1. Mo3 Pt1 Rh2 (P4/mmm): DFT (PBEsol) (remark: without LO-TO splitting) highest zone-center phonon frequency 239 cm-1
2. In1 Na1 S2 (R3m): DFT-LDA (remark: doubtful: it includes the strain energy of another functional's geometry) formation energy -1.0 eV/atom
3. Ag4 Te4 Ti1 (I-42m): DFT (PBEsol) elastic Debye temperature 168.4 K
4. Bi1 La1 Rb2 Te4 (P2/m): DFT (r2SCAN) mean distance from the Rb site to its 6 nearest neighbours 3.686 Å